Simulation summary

MgSrBa2O [P4/mmm] by OFR2 => DOS within ~0.4 eV of EF 0.794 states/eV per atom
RuPd5Ta2Si4 [I4/mmm] by HISS => DOS within ~0.4 eV of EF 0.441 states/eV per atom
B7N5Sb2 [I-4m2] by DFT (PBEsol) => DOS within ~0.4 eV of EF 0.175 states/eV per atom
AuIn4Sb4As [Imm2] by DFT-LDA => DOS within ~0.4 eV of EF 0.412 states/eV per atom